Calculated properties

crystal, system, functional, remark, result
"H at the Cu(111)/h-BN interface (coherent, 2 BN layers)", "interfacial solute density of one atom per 0.66 nm², 1:1 surface cells in coincidence at 0°, BN side strained by 0.7% and 0.7%", RPBE+D4, "not checked against measurements; an idealized interface, with no sites tried inside the BN", "E_seg at the most stable segregation site, relative to an interstitial site in bulk Cu (negative if bound) -0.51 eV"
"hydroxylated α-Al2O3(0001), with 15.3 bridging OH per nm²", "ordered monolayer of the aminosilane C15H36N2Si (O-H* + R-SiMe2(NMe2) → O-SiMe2R* + HNMe2, R = 11-aminoundecyl), 3.41 molecules per nm², 2 per cell", rev-vdW-DF2, this kind of calculation missed its lab check, "SAM thickness (uncoated surface's top atom to molecules' top atom, H atoms excluded) 13.2 Å"